Calculated properties

## one HF molecule on freestanding O-doped porous graphene (pore of one missing six-atom ring, 6 substitutional O atoms at the rim)
rev-vdW-DF2 on r2SCAN+rVV10 geometries results
remark: r2SCAN+rVV10 missed its lab check on the few such cases measured; partly strain, at r2SCAN+rVV10's lattice constant; only a gas that has settled in a well meets a barrier
energy of the penetration transition state with respect to the free gas: -0.084 eV

## one O2 molecule on free-standing nanoporous monolayer h-BN (one six-atom ring removed, 6 rim atoms each terminated by one H)
rev-vdW-DF2 on r2SCAN+rVV10 geometries results
remark: r2SCAN+rVV10 missed its lab check on the few such cases measured; the molecule can also react with the sheet; partly strain, at r2SCAN+rVV10's lattice constant
energy of the penetration transition state with respect to the free gas: 1.00 eV
permeation barrier from the physisorbed state: 1.10 eV

## one Ne atom on free-standing pristine monolayer h-BN
RPBE-D3(0) on r2SCAN+rVV10 geometries results
remark: r2SCAN+rVV10 missed its lab check on the few such cases measured; bonds of the sheet break open; partly strain, at r2SCAN+rVV10's lattice constant
energy of the penetration transition state with respect to the free gas: 11.53 eV
permeation barrier from the physisorbed state: 11.56 eV